r2SCAN+rVV10 predicts that a free-standing (111) slab of polar orthorhombic (Pca21) HfO2 with 5 cation layers (polar axis along c, 2 H2O adsorbed on each surface per 45 Å² cell) (remark: not checked against measurements) has a mean cation Bader charge QB in cation layer 1 from the positively polarised surface of 2.65 e, a mean cation Bader charge QB in cation layer 2 from the positively polarised surface of 2.66 e, a mean cation Bader charge QB in cation layer 3 from the positively polarised surface of 2.66 e, a mean cation Bader charge QB in cation layer 4 from the positively polarised surface of 2.67 e and a mean cation Bader charge QB in cation layer 5 from the positively polarised surface of 2.66 e.

r2SCAN+rVV10 predicts that a T-phase (P42/nmc) ZrO2 (112) film with 8 layers of metal ions and vacuum on both sides (orientation given for a 3.6 × 3.6 × 5.2 Å bulk cell, each surface carrying 1 adsorbed HCl per 37 Å²) (remark: not checked against measurements; it may have no barrier to the lower form; sensitive to the arrangement of H; only metastable) has an average cation Bader charge in cation layer 1 (counted from the surface with the higher vacuum level) of 2.63 e, an average cation Bader charge in cation layer 2 (counted from the surface with the higher vacuum level) of 2.66 e, an average cation Bader charge in cation layer 3 (counted from the surface with the higher vacuum level) of 2.69 e, an average cation Bader charge in cation layer 4 (counted from the surface with the higher vacuum level) of 2.68 e, an average cation Bader charge in cation layer 5 (counted from the surface with the higher vacuum level) of 2.68 e and an average cation Bader charge in cation layer 6 (counted from the surface with the higher vacuum level) of 2.69 e.

r2SCAN+rVV10 gives an m-Hf0.5Zr0.5O2 (100) slab in vacuum (P21/c, 3 cation layers) (layered order with Hf and Zr each on every other plane, no surface passivation) (remark: not checked against measurements; it may have no barrier to the lower form; only metastable) an average cation Bader charge in cation layer 1 (counted from the surface with the higher vacuum level) of 2.58 e, an average cation Bader charge in cation layer 2 (counted from the surface with the higher vacuum level) of 2.65 e and an average cation Bader charge in cation layer 3 (counted from the surface with the higher vacuum level) of 2.58 e.